Computed values

orthorhombic SrZrO3 [Pnma, #62] by r2SCAN → ion-clamped dielectric constant (r²SCAN) 4.25
AlGeO3 [P-31m, #162] by r2SCAN → ion-clamped dielectric constant (r²SCAN) 3.30
LiYTe2 [R-3m] by r2SCAN → ion-clamped dielectric constant (r²SCAN) 7.33
Hf2ZrN4 [Cmcm, #63] by r2SCAN → ion-clamped dielectric constant (r²SCAN) 10.78
SrCd2O3 [Immm, #71] by r2SCAN → ion-clamped dielectric constant (r²SCAN) 4.84
AgMgGaTe3 [C222_1, #20] by r2SCAN → ion-clamped dielectric constant (r²SCAN) 7.63
orthorhombic Y2TiO5 by r2SCAN → ion-clamped dielectric constant (r²SCAN) 4.14
ScGaO3 [Pna2_1, #33] by r2SCAN → ion-clamped dielectric constant (r²SCAN) 4.00
ScInTe3 [R3m, #160] by r2SCAN → ion-clamped dielectric constant (r²SCAN) 9.72
Li2BaPbO4 [I-42m, #121] by r2SCAN → ion-clamped dielectric constant (r²SCAN) 4.01
MgCd2Se2S [Cmc2_1, #36] by r2SCAN → ion-clamped dielectric constant (r²SCAN) 5.25
rosiaite-type PbSb2O6 by r2SCAN → ion-clamped dielectric constant (r²SCAN) 4.09